First-principles data

* Si [#227], Co on Si's site at the 90° Shockley partial, Burgers vector 1/6⟨112⟩, line along ⟨110⟩, glide plane (111), core structure: glide set, with the double-period reconstruction, one defect per 15.4 Å of line: DFT-r2SCAN distance from Co to its nearest atom (in the bulk, charge -1) 2.25 Å, Löwdin charge of Co (in the bulk, charge -1) 0.56 e, Hirshfeld moment of Co (in the bulk, charge -1) 1.36 μB
* added cobalt atom in amorphous SiOₓ at x = 1.75, charge 0 e, most stable site in each amorphous cell, cell-averaged: DFT-r2SCAN (remark: this method missed its lab check; the glass is a bond-switching model) distance from Co to its nearest atom 2.05 Å
* additional cobalt atom in the amorphous As2Se3 matrix, charge +1 e, most stable site in each amorphous cell, cell-averaged: DFT-r2SCAN (remark: this method missed its lab check; a learned potential made the glass; the guest binds to a flaw of the glass in some cells) distance from Co to its nearest atom 2.35 Å